formula, symmetry, system, experiment, method, remark, result
Cr2GaC, R3m, -, -, PBEsol, -, density of states within about 0.2 eV of the Fermi level 0.715 states/eV per atom; mean Fermi velocity 2.854 10⁵ m/s; shear modulus (Hill average) 139.6 GPa; Young's modulus (Hill average) 342.2 GPa; elastic constant C11 387.6 GPa; elastic constant C12 97.75 GPa
MgLuScIn, F-43m, -, -, r2SCAN, -, "density of states within about 0.2 eV of the Fermi level 0.689 states/eV per atom; mean Fermi velocity 3.465 10⁵ m/s; Drude plasma energy (mean over directions) 3.271 eV; resistivity times mean free path, ρλ (mean over directions) 18.09 10⁻¹⁶ Ω m²"
cubic PdCu4Sb, #216, [001]–[110] shear strain: +3.38%, -, PBEsol, -, density of states within about 0.2 eV of the Fermi level 0.398 states/eV per atom; energy relative to the unstrained cell 2.230 meV/atom; shear stress 1.609 GPa
orthorhombic Ti3Ge, #63, -, -, optB88-vdW, -, density of states within about 0.2 eV of the Fermi level 0.924 states/eV per atom
rhombohedral ordered CdS0.2Se0.6Te0.2, #160, -, -, N12, -, density of states within about 0.2 eV of the Fermi level 0.160 states/eV per atom
trigonal ordered Ga0.75Al0.25P0.5Sb0.5, #156, uniaxially strained by +2% along [11-20], -, r2SCAN, -, "density of states within about 0.2 eV of the Fermi level 0.023 states/eV per atom; energy relative to the unstrained cell 3.025 meV/atom; uniaxial stress, positive in tension 1.958 GPa"
cubic MgYCuZn, #216, lattice parameters set to MgScCuZn values, -, r2SCAN, -, density of states within about 0.2 eV of the Fermi level 0.427 states/eV per atom; mean Fermi velocity 5.770 10⁵ m/s
cubic ordered Hf0.75Ti0.25C, #221, -, -, LAK, -, density of states within about 0.2 eV of the Fermi level 0.103 states/eV per atom
AlB2-type zirconium boride, -, [0001]–[1-100] shear strain: +1.5%, -, HISS, -, density of states within about 0.2 eV of the Fermi level 0.080 states/eV per atom; energy relative to the unstrained cell 2.060 meV/atom; shear stress 4.359 GPa
rhombohedral InCu2Sn4, #166, -, -, HSE12, -, density of states within about 0.2 eV of the Fermi level 0.317 states/eV per atom
orthorhombic ordered Ba0.5Ca0.5, #59, -, -, rev-vdW-DF2, -, density of states within about 0.2 eV of the Fermi level 1.325 states/eV per atom; mean Fermi velocity 2.286 10⁵ m/s
orthorhombic Ir2In2B, #71, -, -, PBEsol, -, density of states within about 0.2 eV of the Fermi level 0.322 states/eV per atom; shear modulus (Hill average) 70.72 GPa; Young's modulus (Hill average) 186.2 GPa; Poisson's ratio (Hill average) 0.316; longitudinal speed of sound in a polycrystal 4.458 km/s; transverse speed of sound in a polycrystal 2.312 km/s
rutile CrO2, P42/mnm, -, -, AM05, not the ground state, density of states within about 0.2 eV of the Fermi level 0.738 states/eV per atom; largest spin moment on one atom 1.748 μB
LuAu4In, Cmmm, -, -, optB86b-vdW, -, density of states within about 0.2 eV of the Fermi level 0.332 states/eV per atom
Ti2Cu2Si2AsP, P4mm, -, -, AM05, -, density of states within about 0.2 eV of the Fermi level 0.295 states/eV per atom
cubic Mn2CoGe, #216, [110]–[001] shear strain: +3%, -, r2SCAN, "doubtful: the run may have ended in a false, metastable or unconverged electronic or spin state", density of states within about 0.2 eV of the Fermi level 0.449 states/eV per atom; mean Fermi velocity 4.294 10⁵ m/s; spin polarisation near the Fermi level -17.05 %; largest spin moment on one atom 3.828 μB; energy relative to the unstrained cell 2.751 meV/atom; shear stress 2.169 GPa
YPd2Al, R-3m, -, -, PBEsol+SOC, -, density of states within about 0.2 eV of the Fermi level 0.527 states/eV per atom; mean Fermi velocity 5.968 10⁵ m/s
Pd2GeSi, Pmc21, -, -, LDA, -, density of states within about 0.2 eV of the Fermi level 0.230 states/eV per atom
HfTa2C3, Immm, -, -, r2SCAN, -, density of states within about 0.2 eV of the Fermi level 0.263 states/eV per atom
trigonal Ag2AuSn2, #156, under 3 GPa pressure, -, PBEsol, "doubtful: the cells may differ in a second way, such as a distortion that only some of them made, so their differences needn't come from the stated change", density of states within about 0.2 eV of the Fermi level 0.365 states/eV per atom
orthorhombic chromium monoboride, -, [001]–[010] shear strain: +0.75%, -, r²SCAN-L, -, density of states within about 0.2 eV of the Fermi level 0.670 states/eV per atom; mean Fermi velocity 3.303 10⁵ m/s; energy relative to the unstrained cell 0.320 meV/atom; shear stress 1.661 GPa
hexagonal trinickel nitride, -, "(10-10) biaxial strain, ε∥ = +2.4%, ε⊥ = 0", -, PBEsol, -, "density of states within about 0.2 eV of the Fermi level 0.641 states/eV per atom; energy relative to the unstrained cell 16.13 meV/atom; mean in-plane stress, positive in tension 10.51 GPa"
tetragonal Ti4Cr, #87, lattice parameters set to V4Cr values, -, r2SCAN, -, density of states within about 0.2 eV of the Fermi level 1.122 states/eV per atom
rhombohedral AlB, #166, lattice parameters set to MgB values, -, r2SCAN, -, density of states within about 0.2 eV of the Fermi level 0.208 states/eV per atom; mean Fermi velocity 13.18 10⁵ m/s
NbW3, P42/mmc, -, -, PBEsol, -, density of states within about 0.2 eV of the Fermi level 0.653 states/eV per atom; shear modulus (Hill average) 105.2 GPa; Young's modulus (Hill average) 280.6 GPa; elastic constant C11 541.1 GPa; elastic constant C12 150.1 GPa; elastic constant C13 161.7 GPa
ZrGe, Cmcm, "+3% biaxial strain in the (001) plane, other dimensions held", -, PBEsol, -, "density of states within about 0.2 eV of the Fermi level 0.378 states/eV per atom; mean Fermi velocity 4.152 10⁵ m/s; energy relative to the unstrained cell 29.99 meV/atom; mean in-plane stress, positive in tension 8.098 GPa"
MnGeN2, P63/mmc, on the lattice of CoGeN2, "unstrained MnGeN2 (Pna21): ordered moment = 3.5 μB (for Mn, 298 K)", PBEsol, -, density of states within about 0.2 eV of the Fermi level 0.423 states/eV per atom; spin polarisation near the Fermi level 0.71 %; largest spin moment on one atom 2.168 μB
tetragonal Pt8NiPd, #83, under biaxial strain of +0.8% in the (001) plane, -, r2SCAN, "doubtful: the run may have ended in a false, metastable or unconverged electronic or spin state", density of states within about 0.2 eV of the Fermi level 1.359 states/eV per atom; spin polarisation near the Fermi level -23.09 %; largest spin moment on one atom 1.073 μB; energy relative to the unstrained cell 1.379 meV/atom
trigonal vanadium(IV) telluride, #164, -, -, BEEF-vdW, -, density of states within about 0.2 eV of the Fermi level 0.826 states/eV per atom; mean Fermi velocity 1.690 10⁵ m/s; spin polarisation near the Fermi level 74.71 %; largest spin moment on one atom 1.362 μB
TaPdSi, P-62m, -, -, r2SCAN, -, density of states within about 0.2 eV of the Fermi level 0.765 states/eV per atom
YHf2B6, P6/mmm, on the lattice of ScHf2B6, -, r2SCAN, -, density of states within about 0.2 eV of the Fermi level 0.138 states/eV per atom
monoclinic LiO8, #8, [010]–[100] shear strain: +3%, -, PBEsol, -, density of states within about 0.2 eV of the Fermi level 0.290 states/eV per atom; energy relative to the unstrained cell 0.557 meV/atom; shear stress 0.702 GPa